crystal  space group  case  expt.  theory  result
MgFeP$_{2}$O$_{7}$  P$\bar{1}$  -  -  r2SCAN+U  largest atomic moment 3.39 μB; magnetisation 0.00 T; lead of parallel spins over the best other order -3 meV per magnetic atom
La$_{3}$YSb$_{4}$Te$_{4}$  Pm  -  -  r2SCAN+rVV10  calculated band gap 0.00 eV
Cs2CaTe2  Cmc21  -  -  HSE  calculated least direct gap 3.02 eV
ZnGe$_{4}$Te$_{5}$  P3m1  carriers: electrons  -  a model fitted to full electron-phonon transport (PBEsol, on bands fitted to HSE06's, with spin-orbit coupling)  peak power factor with electrons 32 μW/(cm K²)
AgNbO$_{3}$  R3c  -  AgNbO3 (perovskite type): density = 6.782 g/cm³ (X-ray cell volume)  r2SCAN+rVV10  density 6.81 g/cm³; energy above competing phases -7 meV/atom; cohesive energy 5.80 eV/atom
FePtSb$_{6}$  C2/m  (011) surface, ISPIN = 1  -  r²SCAN  surface energy 0.97 J/m2
FeNiPd$_{2}$  P4/mmm  -  -  r²SCAN  density 10.23 g/cm³; energy above competing phases 38 meV/atom; cohesive energy 4.48 eV/atom; states at Fermi level 0.67 per eV per atom
PbLaBi3Nb2O11Te  P21  -  -  Meep, on r2SCAN with the gap of HSE06  wire-grid extinction ratio at 248 nm 61.4 dB; wire-grid transmittance at 248 nm 41 %
Mg3Ga2SiO8  P4332  -  -  r²SCAN  density 4.51 g/cm³; energy above competing phases 56 meV/atom; cohesive energy 5.41 eV/atom
Pb$_{3}$Rh$_{2}$Se$_{3}$  R$\bar{3}$  (11$\bar{2}$0) surface  -  r2SCAN+rVV10  surface energy 0.68 J/m2
KZnGaSi$_{3}$As$_{2}$Se  P3m1  -  -  r²SCAN  bulk modulus 55 GPa
ZnIn  P6$_{3}$/mmc  (10$\bar{1}$0) surface  -  r2SCAN+rVV10  surface energy 0.87 J/m2
ScV$_{2}$MoC$_{3}$H  R3m  -  -  r²SCAN  bulk modulus 233 GPa
Ca2SnGeTe4  Cm  -  -  r²SCAN  energy of formation -1.02 eV/atom
MgBeBN  P$\bar{3}$m1  -  -  isotropic Eliashberg theory in r2SCAN  superconducting temperature by isotropic Eliashberg theory in r2SCAN 10.5 K
TlInS$_{2}$-II  -  -  -  GGA-PBEsol  bulk modulus 55 GPa
Y$_{9}$HgTaMo$_{5}$O$_{32}$  P2  -  -  HSE  calculated least direct gap 2.58 eV
CaCu$_{2}$Al  Pna2$_{1}$  (310) surface  -  GGA-PBEsol  work function 3.62 eV
CaWN$_{2}$  R3m  -  -  r²SCAN  calculated band gap 0.57 eV
Pb$_{2}$NiTeO$_{6}$  C2/m  -  -  HSE  largest atomic moment 1.74 μB; magnetisation 0.00 T; lead of parallel spins over the best other order -13 meV per magnetic atom
Rb$_{3}$Ba$_{2}$WReSiO$_{12}$  P$\bar{1}$  gap: HSE06, wavelength: 589, thickness: 500  -  an independent-particle absorption spectrum (r2SCAN, shifted to HSE06's gap)  calculated height of the onset of absorption above the band gap 0.23 eV; refractive index at 589 nm 1.72; birefringence at 589 nm 0.018
Pb$_{2}$S$_{3}$  R$\bar{3}$m  -  -  r²SCAN  width of the clear window above the lowest plasmon 0.00 eV; width of the hyperbolic range of photon energy 0.00 eV; chroma C* 45; lightness L* 80; redness a* -6; yellowness b* 45
Cu6Ge2HI7  P3m1  -  -  r2SCAN with independent particles and HSE06's gap, at long wavelengths  long-wave birefringence by independent particles 0.076; long-wave refractive index by independent particles 2.52
KMgAlP$_{2}$  I$\bar{4}$m2  temperature: 300  -  Boltzmann equation in PET-MAD, on a structure that the potential relaxed and DFT didn't  share of the lattice thermal conductivity that is tunnelling between modes at 300 K by the Boltzmann equation in a learned potential 2.81 %; share of the heat-carrying phonons' scattering that is by four-phonon collisions at 300 K by the Boltzmann equation in a learned potential 25.6 %; free path beyond which half of the heat is carried at 300 K by the Boltzmann equation in a learned potential 9.5 nm; lattice thermal conductivity along a at 300 K by the Boltzmann equation in a learned potential 5.65 W/(m K); lattice thermal conductivity along b at 300 K by the Boltzmann equation in a learned potential 5.65 W/(m K); lattice thermal conductivity along c at 300 K by the Boltzmann equation in a learned potential 1.48 W/(m K)